First-principles data

We ran r2SCAN+rVV10 on Ta2SiO7 (C2) and found that its volumetric mass density is 6.91 g/cm3, its energy above the lowest-energy combination of other phases is 11 meV/atom and its cohesive energy of the solid is 7.24 eV/atom.
When CrReO$_4$ (#2) is calculated with r2SCAN+U, the volumetric mass density is 8.22 g/cm3 and the energy above the lowest-energy combination of other phases is 32 meV/atom.
We ran r2SCAN+rVV10 on AgCuSF6 (P1) and found that its volumetric mass density is 4.43 g/cm3, its energy above the lowest-energy combination of other phases is 34 meV/atom and its cohesive energy of the solid is 3.37 eV/atom.
We ran r2SCAN+rVV10 on MgAl$_2$S$_4$ (magnesium thioaluminate) (#91) (spin-restricted) and found that its volumetric mass density is 2.65 g/cm3 and its cohesive energy of the solid is 4.47 eV/atom.
We ran r2SCAN+U on RuV$_2$O$_6$ (#7) and found that its volumetric mass density is 5.49 g/cm3 and its energy above the lowest-energy combination of other phases is 18 meV/atom.
When Y$_2$NF$_3$ (#13) is calculated with r²SCAN, the volumetric mass density is 4.90 g/cm3 and the cohesive energy of the solid is 6.18 eV/atom.
When MgMnO2 (I-42d) is calculated with r2SCAN+U, the volumetric mass density is 3.69 g/cm3 and the energy above the lowest-energy combination of other phases is 72 meV/atom.
When AuScTe$_3$ (#11) is calculated with r2SCAN+rVV10, the volumetric mass density is 7.15 g/cm3, the energy above the lowest-energy combination of other phases is 109 meV/atom, the cohesive energy of the solid is 3.76 eV/atom and the total DOS at the Fermi energy is 0.23 per eV per atom.
When SrSc2TiS6 (P-3m1) is calculated with r²SCAN, the volumetric mass density is 3.04 g/cm3, the energy above the lowest-energy combination of other phases is 165 meV/atom and the cohesive energy of the solid is 5.13 eV/atom.
When Ba$_8$Mo$_8$O$_{23}$ (#123) is calculated with r²SCAN, the volumetric mass density is 6.94 g/cm3, the energy above the lowest-energy combination of other phases is 51 meV/atom, the cohesive energy of the solid is 5.81 eV/atom and the total DOS at the Fermi energy is 0.26 per eV per atom.
We ran r²SCAN on Y$_9$C (#193) and found that its volumetric mass density is 4.36 g/cm3, its energy above the lowest-energy combination of other phases is 40 meV/atom, its cohesive energy of the solid is 4.56 eV/atom and its total DOS at the Fermi energy is 0.53 per eV per atom.
We ran r²SCAN on Mo2Ga2C (P63/mmc) and found that its volumetric mass density is 7.89 g/cm3, its energy above the lowest-energy combination of other phases is 22 meV/atom, its cohesive energy of the solid is 5.06 eV/atom and its total DOS at the Fermi energy is 0.35 per eV per atom.
We ran r²SCAN on BaCrS$_3$ (#71) and found that its volumetric mass density is 3.64 g/cm3, its energy above the lowest-energy combination of other phases is 190 meV/atom and its cohesive energy of the solid is 4.21 eV/atom.
We ran r2SCAN+rVV10 on Pt2CrO7 (P21/c) and found that its volumetric mass density is 8.71 g/cm3, its energy above the lowest-energy combination of other phases is 57 meV/atom, its cohesive energy of the solid is 4.62 eV/atom and its total DOS at the Fermi energy is 0.30 per eV per atom.
We ran r2SCAN+rVV10 on Ge$_3$Sb$_4$ (#166) and found that its volumetric mass density is 5.93 g/cm3, its energy above the lowest-energy combination of other phases is 85 meV/atom, its cohesive energy of the solid is 3.25 eV/atom and its total DOS at the Fermi energy is 0.15 per eV per atom.
We ran r²SCAN on MgTa$_2$O$_4$ (#58) (spin-restricted) and found that its volumetric mass density is 9.63 g/cm3 and its cohesive energy of the solid is 6.86 eV/atom.